Simulation summary

## adsorbate-free CoSi₂(111) cut to expose an intact Si-Co-Si sandwich layer, B atom (in B2H5; bonded to 3 H and B, and to Si and Co of the surface) of reacted B2H6 (split into B2H5 (on Co and Si) and H (on Co)), coverage 0.91 per nm²
r²SCAN ΔSCF on r²SCAN+rVV10 geometries results
remark: not checked against measurements; other products may be lower
B 1s core-level shift (CLS) referenced to B with 4 H and one B as neighbors in the free B₂H₆ molecule, with the surface's pre-adsorption work function added: -1.86 eV
B 1s XPS shift, initial-state part (ref. B bonded to 4 H and 1 B in B₂H₆ gas, Φ of adsorbate-free surface added): 1.99 eV
B 1s final-state shift vs. B bonded to 4 H and one B in gas-phase B₂H₆ after addition of the adsorbate-free substrate's work function: -3.85 eV

## V_O in a-In-Ga-Zn-O (In:Ga:Zn = 2:1:1), 171-atom sample no. 2
r2SCAN results
remark: a learned potential made the glass; not checked against measurements; corrected for the glass's own relaxation
activation energy for long-range migration out of the deepest trap site, charge +2: 1.11 eV

## Rh (rhodium) [Fm-3m], unsupported nanowire of diameter 0.56 nm with its axis along [111], made, 12 atoms per repeat
PBEsol on rescaled r²SCAN geometries results
remark: not checked against measurements
E − E_bulk per atom at 0 K: 1.887 eV atom⁻¹
(E − E_bulk)/A at 0 K (A the nominal surface area): 3.14 J/m²

## gaseous SeMeI
PBE0-D3(BJ) results
permanent dipole moment: 1.82 D
E(HOMO): -6.36 eV
calculated E_gap (HOMO-LUMO): 3.93 eV
ZPE correction to the electronic energy: 99.6 kJ mol⁻¹
entropy at 298 K and standard pressure: 321 J/(mol K)
calculated harmonic wavenumber of the strongest IR absorption band: 1467 cm^-1

## diamond cubic Si [Fd-3m], Sn on Si's site next to interstitial C, charge -1, spin 1/2, about Cs symmetry, nucleus: Si with 3 Si at 2.34 to 2.37 Å and 1 Sn at 2.63 Å, 5.78 Å from the atom with the most spin
HSE06 results
remark: probably depends on the cell's size; the isotropic part lacks core polarization
²⁹Si A-tensor principal component of least magnitude: -85.5 MHz
²⁹Si hyperfine parameter A2 (principal values ordered by magnitude): -85.9 MHz
²⁹Si HF tensor principal value Aii (largest in magnitude): -104 MHz

## amorphous InGaZnO₄ with a low mass density of 5.24 g cm⁻³, In atom (bonded to 6 O; to 5 O without the defect; 1.99 Å from the defect) at an O vacancy (charge +2; the missing O was bonded to 2 In and 1 Zn; nearest metals In at 2.0 Å, In at 2.1 Å, Zn at 2.3 Å, Ga at 3.1 Å and Zn at 3.2 Å)
r2SCAN results
remark: such values missed their lab check, which had only other elements; a learned potential made the glass; includes a lasting rearrangement of the glass
¹¹⁵In quadrupole coupling C_Q (eQV_zz/h): 342 MHz
η (EFG): 0.60

## gaseous InH2(OH2), name: aquadihydridoindium
ωB97M-V//ωB97X-D3(BJ) results
indium 5p content of the orbital vacated by vertical electron removal: 52 %
indium 5s content of the orbital vacated by vertical electron removal: 22 %
hydrogen 1s content of the orbital vacated by vertical electron removal: 18 %
portion of the vertically ionised orbital falling outside the shells occupied in the free atoms: 7 %
hole-orbital RMS radius (vertical ionisation): 1.9 Å

## Mo [Im-3m], Al-F pair (Al on Mo's site and F off-centre on a vacant Mo site), 108-site supercell
PBEsol on rescaled r²SCAN geometries results
remark: the same calculation in r2SCAN missed its lab check on indium's pairs in Cu and Ag; may include binding to the vacancy beside F
maximum binding energy among the configurations examined (attraction positive): 0.294 eV